First-principles data

| compound | system | functional | remark | result |
|---|---|---|---|---|
| Ir(CH3NC(CH3)NCH2)(CO)2 adsorbed on Ir(111) precovered with 23.6 B per nm² | surface cell area 1.61 nm² | optB88-vdW//rev-vdW-DF2 | the same calculation in rev-vdW-DF2 missed its lab check on clean surfaces; the surface itself rearranges; the search may have missed a lower arrangement of the layer | ΔE_f (vs. Ir(s), CH4(g), NH3(g), H2O(g), H2(g)) 3.99 eV; coverage-induced change in adsorption energy from the clean surface (positive if weaker) -1.65 eV |
| interstitial F near the a-HfO2/a-InGaZn4O7 interface | a-InGaZn4O7 at 0.4 Å from interface 2, q = +1 with 2 bonded Hf, q = -1 with 1 bonded Hf, Fermi level at E_V of amorphous InGaZn4O7, against gas-phase F2 molecules | hybrid DFT (HSE06) | one site in one model; includes a wider rearrangement of the stack; the defect moves or rebonds away from this site; not converged with the cell's size; not checked against measurements | formation energy (q = 0) -0.58 eV |
| Al(CH3)2* on Al3Ti(110) (Al-terminated) with 10.0 Cl per nm² pre-adsorbed | surface cell area 1.4 nm² | RPBE//rev-vdW-DF2 | the same calculation in rev-vdW-DF2 missed its lab check on clean surfaces; the surface itself rearranges; the layer rearranges into a lower form than its reference; an adsorbed state may be short-lived; may include a further rebuilding of the surface | E_form (ref. Al(s), CH4(g), H2(g)) 0.86 eV |
| BH2 on the (10-15) face of ruthenium precovered by N,N′-dimethylacetamidinate at 2.4 per nm² | 1.69 nm² cell, Me-amd: N,N'-dimethylacetamidinate | r²SCAN+rVV10//rev-vdW-DF2 | the same calculation in rev-vdW-DF2 missed its lab check on clean surfaces | E_f (vs. BH3(g), H2(g)) -2.68 eV |
| adsorbed Si(CH3)2(OC(CH3)(CHC(CH3)(O))) on copper (111) | - | rev-vdW-DF2 | this method missed its lab check | formation energy relative to CH4(g), H2O(g), SiH4(g) and H2(g) 4.44 eV |
| SiH3* on Si-terminated IrSi(011) (b < a < c) at a preadsorbed F coverage of 5.7 nm⁻² | surface cell area 1.57 nm² | r²SCAN+rVV10//rev-vdW-DF2 | the same calculation in rev-vdW-DF2 missed its lab check on clean surfaces; the surface itself rearranges; the layer rearranges into a lower form than its reference; an adsorbed state may be short-lived | E_f (vs. SiH4(g), H2(g)) -1.81 eV |
| atomic H adsorbate on Si-terminated Mo3Si(110) with a preadsorbed Si density of 14.8 per nm² | surface cell area 1.35 nm² | rev-vdW-DF2 | this method missed its lab check on clean surfaces; the surface itself rearranges; the layer has a lower arrangement that the search missed | reaction energy of formation from gaseous H2 -0.25 eV; coverage-induced change in adsorption energy from the clean surface (positive if weaker) -0.16 eV |
| SiH3SiHSiH3 adsorbed on Si-terminated CoSi2(111) precovered with 0.7 iPr-dad per nm² | 1.49 nm² cell, iPr-dad: 1,4-diisopropyl-1,4-diazabutadiene | r²SCAN+rVV10//rev-vdW-DF2 | the same calculation in rev-vdW-DF2 missed its lab check on clean surfaces; a pose with a barely broken bond is lower; an adsorbed state may be short-lived | E_f (vs. SiH4(g), H2(g)) -1.35 eV |
| C on Si's site near the interface of SiO2 on 4H-SiC(1-100) | 0.3 Å into the 4H-SiC from interface 2, at a site bonded to 3 C + 1 O, Fermi level at the VBM of 4H-SiC, against graphite and Si | DFT (r2SCAN) | one site in one model; includes a wider rearrangement of the stack; not checked against measurements | formation energy (q = +2) 4.80 eV |
| CHOH on (110)-oriented tetragonal MoSi2 with a mixed Mo/Si terminating layer | - | optB88-vdW//rev-vdW-DF2 | the same calculation in rev-vdW-DF2 missed its lab check | formation energy w.r.t. CH4(g) + H2O(g) + H2(g) 1.42 eV |
| oxygen vacancy near the interface of (110)-oriented In0.5Ga0.5As with Al2O3 | 5.5 Å into the amorphous Al2O3 from interface 2, the lower (110) face of In0.5Ga0.5As against Al2O3, at a site bonded to 3 Al, Fermi level at the VBM of In0.5Ga0.5As, against O2 molecules | HISS | one site in one model; not checked against measurements | formation energy (q = 0) 6.90 eV |
| CNH adsorbate on Al/Cu-terminated η2-CuAl(001) slab (axes b < c < a) | - | r²SCAN+rVV10//rev-vdW-DF2 | the same calculation in rev-vdW-DF2 missed its lab check | formation energy w.r.t. CH4(g) + NH3(g) + H2(g) 2.61 eV |